Computed values

Crystal, Symmetry, Case, experiment, Method, Remark, Result
A15-type V3Ge, -, "Ru_{Ge}, 1 out of 8", -, GGA-PBEsol, -, DOS within ~0.4 eV of E_F 1.122 states/eV per atom
MoZn3 intermetallic, Pm-3m, "(111) surface plane, 6.6 Å thick", -, r²SCAN, -, surface energy σ 2.04 J/m²
Mn5FeCo6 intermetallic, Cmmm, "(010) surface plane, 17.9 Å thick", -, HSE, -, calculated band gap E_g 0.00 eV
CrMn2Ni intermetallic, Fm-3m, "(110) surface plane, 8.0 Å thick", -, GGA-PBEsol, doubtful, magnetic moment per atom 1.11 μB per atom
tin dioxide(001) slab, Pnma, 11.3 Å thick, SnO2 (P42/mnm): band gap = 3.5 eV (n-type electrode), r²SCAN+D3(BJ), -, calculated E_g (direct) 2.270 eV
SrAuSbTe3, P21/m, "(010) surface, 11.0 Å film", -, rSCAN, -, calculated E_g (direct) 0.982 eV
CdHg3S2Te2(11-20) slab, R3m, 6.6 Å thick, -, GGA-PBEsol, -, IP 5.30 eV
Ta8Au intermetallic, I4/mmm, "(110) surface plane, 20.4 Å thick", -, rMS-RPBEl, -, work function φ 4.65 eV
cadmium mercury selenide Cd3HgSe4, Pmn21, -, -, PET-MAD-S 1.6 (machine-learned potential), -, V/N 29.1 Å^3/atom
ZrCuGa intermetallic, Pnma, -, -, PET-OMat-S (machine-learned potential), -, V/N 16.6 Å^3/atom
HfZr2Ni4Bi4 intermetallic, Fmm2, "V_{Bi}^{×} (4-fold site), periodic cell with 33 atoms", -, HSE, -, calculated gap between the highest occupied and lowest unoccupied levels 0.000 eV
VMoNi14 intermetallic, Imm2, -, -, HSE, -, calculated band gap E_g 0.00 eV
strontium palladium antimonide SrPdSb, I41md, "(100) surface plane, 11.2 Å thick", -, HSE, -, calculated band gap E_g 0.00 eV
Ga2SiSe, I-42d, -, -, HSE, -, cell parameter a 5.696 angstrom; unit cell dimension c 11.52 angstrom; density 4.381 g/cc; avg. NN distance r_NN 2.436 angstrom; minimum nearest-neighbour distance 2.393 angstrom
In7GaSe4S4, P1, "V_{In}^{×} (site 3 of 7), 32-site supercell, all Δμ = 0 relative to the elemental phases", -, DFT-LDA, doubtful: it includes the strain energy of another functional's geometry, E_f 2.66 eV
H2P2ZrO6, -, "N_{O} in a sheet, 1 out of 18", -, HISS, doubtful, IP 7.63 eV
scandium copper hafnium selenide ScCuHfSe4, Imma, "Co_{Cu}, 1 out of 4", -, GGA-PBEsol, "doubtful: the moment doesn't fit the electron count, so bands are partly filled on this k-mesh", net μ_spin per cell 2.229 μB; highest spin magnetic moment among all atomic sites 1.847 μB
La6BiSe5, C2/m, "Te substituting for Se (site 1 of 3), 1 in 15", -, r²SCAN, -, substitution energy 1.00 eV
titanium boride Ti3B4, Immm, "Fe_{Ti} (12-fold site), Fe doping level: 6.67%", -, HSE, -, DOS within ~0.4 eV of E_F 0.258 states/eV per atom; spin polarization near E_F 4.59 %; net μ_spin per cell 3.212 μB; highest spin magnetic moment among all atomic sites 3.342 μB
LuBiO4, P2/c, "(001) surface, 5.4 Å film", -, HSE, -, IP 8.35 eV
CrSbS3, Pnma, "(001) surface, 6.3 Å film", -, DFT-LDA, doubtful: it includes the strain energy of another functional's geometry, surface energy σ 0.31 J/m²
iron disilicide, P4/mmm, -, -, DFT-LDA, -, DOS within ~0.2 eV of E_F 0.401 states/eV per atom; average v_F 2.266 10⁵ m/s
ScPtCu intermetallic, I4mm, "(110) surface plane, 9.5 Å thick", -, r²SCAN, -, surface energy σ 1.25 J/m²
Pd3Au4Cu, C2/m, "neutral Au vacancy (next to 4 Au, 3 Cu and 5 Pd), 32-atom cell", -, HSE, "doubtful: the average over energy may be far from the value at the Fermi level itself, and can even change the other way", DOS within ~0.4 eV of E_F 0.275 states/eV per atom